First-principles data

compound & case & theory & remark & result \\
\hline
H-free amorphous silicon oxycarbide with 9 at.% C (Si42C10O64 model) & reaction Si-C + HCl → Si-Cl + H-C of one molecule with one Si-C bond, single typical site, bond length 1.89 Å, target Si coordination: 3 O and 1 C, leaving C coordination: 4 Si, angles to the bond at C: 107°, 114°, 117° & rev-vdW-DF2 on r2SCAN+rVV10 geometries & barely checked against measurements; the glass is a bond-switching model; probably about 0.2 eV too low, to judge by coupled cluster on molecules & E(TS) − E(free molecule) − E(empty glass) 2.82 eV; activation energy Ea from the lowest-energy pre-reaction state at the bond 1.80 eV \\
the reaction TaI5* → TaI4* + I* on Si-terminated TaSi2(10-12) precovered with 11.8 Si per nm² & 1.53 nm² cell & harmonic transition-state theory on rev-vdW-DF2 & this method missed its lab check on clean surfaces' barriers; the saddle has no imaginary mode on a rigid slab; may be too fast, as any rise to the separated fragments isn't counted & log10 of the probability of reaction per surface impingement from the gas at 300 °C 0.0 \\
adsorbed SiH2F2 on Si/Ti-terminated Ti5Si3(0001) & - & rev-vdW-DF2 & the program warned about an electronic state & adsorption zero-point energy difference, adsorbed minus free state 0 eV; sum of net atomic Bader charges over the adsorbate -1.04 e; ΔΦ (after minus before adsorption) at one adsorbate per 1.44 nm² 0.46 eV; harmonic ν_max of the adsorbate 1449 cm-1 \\
F on O's site in amorphous In-Ga-Zn oxide (In:Ga:Zn = 1:1:2) & at an O site originally bonded to Ga at 1.79 Å, Ga at 1.85 Å, Zn at 1.94 Å & HISS & a learned potential made the glass; not checked against measurements; one site in one model; one of its charges may have a lower form; it settled at another place or with other bonds & (+/-) thermodynamic transition level below the conduction band edge -0.63 eV \\
the aqueous equilibrium [Hf(C5H7O2)(OH)3(H2O)] + C5H8O2 ⇌ [Hf(C5H7O2)2(OH)2(H2O)] + H2O & ligand, in any protonation state: acetylacetonate & ωB97M-V/SMD//B3LYP-D4 with no outer waters & not checked against measurements, and ωB97M-V/SMD's mean absolute error on binding constants is 9.3 log units & log K at 25 °C 3.0; standard Gibbs energy of reaction (ΔrG°) at 25 °C -17.1 kJ mol⁻¹ \\
reaction (Cp)* → CHCHCHCHCH* on Al/Ru-terminated RuAl(110) & - & harmonic transition-state theory on rev-vdW-DF2 & this method missed its lab check on barriers & log10 of the forward rate constant in s⁻¹ at 200 °C 4.3; log10 of the forward rate constant in s⁻¹ at 300 °C 5.8; log10 of the forward rate constant in s⁻¹ at 400 °C 6.8; log10 of the reverse rate constant in s⁻¹ at 300 °C 7.3 \\
aqueous conversion of [Mo(C2H4NO2)(OH)3(H2O)] (distorted octahedral, triplet, ligand bound by 1 amine N and 1 carboxyl O) to [MoO(C2H4NO2)(OH)(H2O)2] (octahedral, singlet, ligand bound by 1 amine N and 1 carboxyl O) & balanced by liquid water; ligand, in any protonation state: glycinate & r2SCAN-D4/SMD//B3LYP-D4 with no outer waters & not checked against measurements & standard Gibbs free energy change at 25 °C 40.8 kJ mol⁻¹ \\
β-Si3N4(0001) with surface densities of 6.0 NH2/nm² and 6.0 NH/nm² & etch step (*N)2(*NH)SiF + HF(g) + HF(g) → (*N)(*NH)SiF2 + *NH + HF(g) (HF breaking the Si-N back bond (to *N), with a second HF as the proton's relay), 1.50 nm² slab cell & ωB97M-V//r2SCAN+rVV10 with a CCSD(T) cluster correction & r2SCAN+rVV10 missed its lab check on barriers; a barrierless path may exist; a higher saddle may lie on the way; the saddle covers only part of the step & E(TS) − E(adsorbed state) 1.46 eV; energy of the transition state relative to the isolated reactants 0.10 eV; reverse activation barrier relative to the adsorbed products 0.26 eV \\